Calculated properties

DFT (r2SCAN) gives CsF6TcTl (P4_2nm, tetragonal) an effective mass of holes in the a–b plane of 44 m₀ and a hole mass parallel to the c-axis of 23 m₀.
DFT (r2SCAN) predicts that Ca2LiN3Si (P2_1/c, monoclinic) has a hole mass 9° off [101] of 2.6 m₀, a hole mass along the b-axis of 5.5 m₀ and an effective mass of holes at 21° to the a-axis of 10 m₀.
r2SCAN+U predicts that Br6CsTl2U (P2_1/c, monoclinic) has a local magnetic moment on U of 2.78 μ_B.
DFT (r2SCAN) predicts that GeP2Se3Y6 (C2/m, monoclinic) has a B0 of 81 GPa.
DFT (r2SCAN) predicts that Li2CeBiS4 (P2/m) has a ΔEf of -1.45 eV/atom.
DFT (r2SCAN) gives NbO6PuSr (P-31c, trigonal) a modulus of the Pu atomic spin moment with SO coupling of 2.54 μ_B.
DFT (r2SCAN) predicts that La2Co2SnC (Immm) (remark: With all its spins parallel, the crystal lies 21 meV per spin above this order in r2SCAN, which is far less than in the model. So its spins don't follow the model, and none of these values can be relied on) has an average spin moment ms per Co site including the moments it induces of 0.73 μ_B.
r2SCAN+rVV10 shifted to the HSE06 gap gives Ba2PbSe4Sr (P2/m, monoclinic) a long-wavelength refractive index of 2.47, an optical dielectric constant of 6.11, a refractive index n (λ = 589 nm) of 2.67, an optical birefringence (λ → ∞) of 0.035, a Δn at 589 nm of 0.057 and an Abbe no. of 9.1.